formula, space group, system, functional, result, lab value
hafnium titanate, Pc, "(010) surface plane, slab thickness = 14.8 Å", PBEsol, calculated band gap 2.96 eV, "HfTiO4 (orthorhombic, Pbcn): optical gap 3.42 eV (film, as deposited, indirect allowed transition, XPS Hf:Ti 0.48:0.52, optical absorption)"
CdHg2Se3, P3m1, "(11-20) surface, 4.3 Å film", HSE06, ionization potential 5.93 eV, -
Ta2V, I4/mmm, "(110) surface plane, slab thickness = 4.5 Å", PBEsol, density of states within about 0.2 eV of the Fermi level 1.565 states/eV per atom, -
Ga2SeS, C2/m, "sheet, 2 layers", r2SCAN+D3(BJ), electron affinity 3.63 eV, -